Computed values

According to DFT-r2SCAN, a Zn atom (neighbours O at 1.93, 1.94 and 2.13 Å; H at 1.68 Å; nearest metal Ga at 2.98 Å; 1.68 Å from the defect) at an O vacancy holding one H (charge +1; as H on metal; the missing O was bonded to 2 In, 1 Ga and 1 Zn; nearest metals In at 2.0 Å, Zn at 2.1 Å, In at 2.4 Å, Ga at 3.0 Å and Ga at 3.3 Å) in non-crystalline In–Ga–Zn oxide with [In]:[Ga]:[Zn] = 1:3:2 (remark: such values missed their lab check; a learned potential made the glass) has a quadrupole coupling C_Q of ⁶⁷Zn of 23.0 MHz and a field-gradient asymmetry η of 0.47.
According to HSE06 on r2SCAN geometries, a Zn atom (bonded to 4 O; 2.72 Å from the defect) at an O vacancy holding two H (charge 0; as two H on metals; the missing O was bonded to 2 In and 2 Zn; nearest metals Zn at 1.9 Å, In at 2.2 Å, In at 2.5 Å, Zn at 2.7 Å and Zn at 3.6 Å) in indium zinc oxide (amorphous, 1 In per 5 Zn) (remark: such values missed their lab check; a learned potential made the glass) has a quadrupole coupling C_Q of ⁶⁷Zn of -20.5 MHz.
At the HSE06 on r2SCAN geometries level, a Zn atom (bonded to 4 O; 3.95 Å from the defect) at an O vacancy holding one H (charge -1; as H on metal; the missing O was bonded to 2 In and 2 Zn; nearest metals Zn at 1.5 Å, In at 1.7 Å, Zn at 2.1 Å, In at 2.5 Å and In at 3.5 Å) in non-crystalline In–Ga–Zn oxide with [In]:[Ga]:[Zn] = 2:1:3 (remark: such values missed their lab check; a learned potential made the glass; it may ionize in a larger cell; metals trap two of the electrons, and in HSE06 such forms are almost never as stable as charge +1) shows a quadrupole coupling C_Q of ⁶⁷Zn of 25.5 MHz.
According to LAK on r2SCAN geometries, a Zn atom (bonded to 4 O; 3.11 Å from the defect) at an O vacancy holding one H (charge -1; as H on metal; the missing O was bonded to 1 In and 2 Zn; nearest metals Zn at 1.7 Å, In at 1.9 Å, Zn at 2.0 Å, Zn at 3.1 Å and Zn at 3.4 Å) in amorphous In-Zn oxide (In:Zn = 1:1) (remark: such values missed their lab check; a learned potential made the glass; it may ionize in a larger cell; metals trap two of the electrons, and in HSE06 such forms are almost never as stable as charge +1) has a quadrupole coupling C_Q of ⁶⁷Zn of 20.4 MHz.
According to DFT-r2SCAN, a Zn atom (neighbours O at 1.92, 1.99, 2.06 and 2.27 Å; nearest metal Ga at 2.84 Å; 2.79 Å from the defect) at interstitial H (charge +1; as a hydroxyl; nearest metals Zn at 2.3 Å, Zn at 2.5 Å, Ga at 2.6 Å, Zn at 2.8 Å and Ga at 2.9 Å) in gallium zinc oxide (amorphous, 1 Ga per 2 Zn) (remark: such values missed their lab check; a learned potential made the glass; includes a lasting rearrangement of the glass) has a quadrupole coupling C_Q of ⁶⁷Zn of 32.5 MHz and a field-gradient asymmetry η of 0.80.
At the DFT-r2SCAN level, a Zn atom (bonded to 4 O; 2.76 Å from the defect) at an O vacancy (charge +2; the missing O was bonded to 2 In and 2 Zn; nearest metals Zn at 2.3 Å, In at 2.3 Å, In at 2.3 Å, Zn at 2.8 Å and Zn at 3.2 Å) in non-crystalline In–Ga–Zn oxide with [In]:[Ga]:[Zn] = 1:1:2 (remark: such values missed their lab check; a learned potential made the glass) shows a quadrupole coupling C_Q of ⁶⁷Zn of 34.3 MHz and a field-gradient asymmetry η of 0.87.
According to DFT-r2SCAN, a Zn atom (neighbours O at 1.96, 2.00 and 2.03 Å; H at 1.64 Å; nearest metal Zn at 2.92 Å; 1.64 Å from the defect) at two interstitial H from a split H2 (charge 0; as one H on metal and a hydroxyl; the metals nearest to either H are Zn at 1.6 Å, Zn at 1.7 Å, In at 2.6 Å, Zn at 2.6 Å and In at 2.6 Å) in indium zinc oxide (amorphous, 2 In per 1 Zn) (remark: such values missed their lab check; a learned potential made the glass) has a quadrupole coupling C_Q of ⁶⁷Zn of -15.5 MHz and a field-gradient asymmetry η of 0.43.
According to LAK on r2SCAN geometries, a Zn atom (bonded to 5 O; 3.63 Å from the defect) at an O vacancy holding one H (charge -1; as H on metal; the missing O was bonded to 1 Ga and 3 Zn; nearest metals Zn at 1.9 Å, Zn at 2.0 Å, Ga at 2.1 Å, Zn at 2.7 Å and Ga at 2.8 Å) in amorphous In-Ga-Zn oxide (In:Ga:Zn = 1:3:6) (remark: such values missed their lab check; a learned potential made the glass; metals trap two of the electrons, and in HSE06 such forms are almost never as stable as charge +1) has a quadrupole coupling C_Q of ⁶⁷Zn of 18.6 MHz.
According to HSE06 on r2SCAN geometries, a Zn atom (bonded to 4 O; 3.18 Å from the defect) at an O vacancy with one H 2.8 Å away (charge -1; as H on metal; the missing O was bonded to 1 Ga and 2 Zn; the metals nearest to the vacant site are Zn at 1.5 Å, Ga at 1.6 Å, Zn at 1.9 Å, Zn at 3.2 Å and Zn at 3.5 Å) in gallium zinc oxide (amorphous, 1 Ga per 5 Zn) (remark: such values missed their lab check; a learned potential made the glass; metals trap two of the electrons, and in HSE06 such forms are almost never as stable as charge +1) has a quadrupole coupling C_Q of ⁶⁷Zn of -20.1 MHz.
According to HSE06 on r2SCAN geometries, a Zn atom (bonded to 5 O; 3.52 Å from the defect) at interstitial H (charge +1; as a hydroxyl; nearest metals Ga at 2.4 Å, Zn at 2.4 Å, Ga at 2.9 Å, Zn at 3.0 Å and In at 3.3 Å) in non-crystalline In–Ga–Zn oxide with [In]:[Ga]:[Zn] = 2:1:2 (remark: such values missed their lab check; a learned potential made the glass) has a quadrupole coupling C_Q of ⁶⁷Zn of -14.7 MHz.
According to DFT-r2SCAN, a Zn atom (neighbours O at 1.98, 1.98, 2.00 and 2.04 Å; nearest metal In at 3.10 Å; 2.34 Å from the defect) at interstitial H (charge +1; as a hydroxyl; nearest metals Zn at 2.3 Å, Zn at 2.3 Å, In at 2.5 Å, In at 2.6 Å and In at 2.7 Å) in indium zinc oxide (amorphous, 5 In per 1 Zn) (remark: such values missed their lab check; a learned potential made the glass) has a quadrupole coupling C_Q of ⁶⁷Zn of -16.5 MHz and a field-gradient asymmetry η of 0.24.
According to LAK on r2SCAN geometries, a Zn atom (bonded to 4 O; 2.50 Å from the defect) at interstitial H (charge +1; as a hydroxyl; nearest metals Ga at 2.4 Å, Zn at 2.5 Å, Ga at 2.6 Å, Zn at 3.1 Å and Zn at 3.1 Å) in gallium zinc oxide (amorphous, 1 Ga per 1 Zn) (remark: such values missed their lab check; a learned potential made the glass; includes a lasting rearrangement of the glass) has a quadrupole coupling C_Q of ⁶⁷Zn of 18.8 MHz.